Calculated properties

Crystal & System & Theory & Remark & Result \\
\hline
bare Cu(111) surface & inhibitor layer of N,N-dimethylaniline (bound by PhNMe2 → C8H10N* + ½ H2), 1.48 nm² cell & rev-vdW-DF2//r2SCAN+rVV10 & r2SCAN+rVV10 missed its lab check on layers' densities and losses; this layer may not form & reaction energy per added molecule (from 0 to 0.7 per nm²) -0.14 eV; reaction energy per added molecule (from 0.7 to 1.3 per nm²) -0.05 eV \\
bare TiN(100) slab & inhibitor layer of trimethylamine (bound by NMe3 → C3H8N* + ½ H2), 1.78 nm² cell & optB88-vdW//r2SCAN+rVV10 & r2SCAN+rVV10 missed its lab check on layers' densities and losses; its electronic state is in doubt; this layer may not form & reaction energy per added molecule (from 0 to 0.6 per nm²) -0.37 eV; reaction energy per added molecule (from 0.6 to 1.1 per nm²) -0.46 eV; reaction energy per added molecule (from 1.1 to 1.7 per nm²) -0.49 eV; reaction energy per added molecule (from 1.7 to 2.2 per nm²) -0.55 eV; reaction energy per added molecule (from 2.2 to 2.8 per nm²) -0.39 eV; reaction energy per added molecule (from 2.8 to 3.4 per nm²) 0.56 eV \\